Simulation summary

compound & space group & system & theory & remark & result \\
\hline
CoRu3(100) & Imm2 & film thickness 8.0 Å & PBE & - & work function 4.19 eV \\
L12 TiCo3 & Pm-3m & (111) surface, 8.2 Å film & r2SCAN & doubtful & density of states within about 0.2 eV of the Fermi level 0.830 states/eV per atom; spin polarisation near the Fermi level -73.88 %; largest spin moment on one atom 1.550 μB \\
Ta2O5 & Pmmn & (010) surface, 13.0 Å film & HSE06@PBE & - & ionization potential 6.81 eV \\
As4In5P(100) & I-4m2 & film thickness 8.7 Å & r2SCAN & doubtful: it includes the strain energy of another functional's geometry & surface energy 0.58 J/m² \\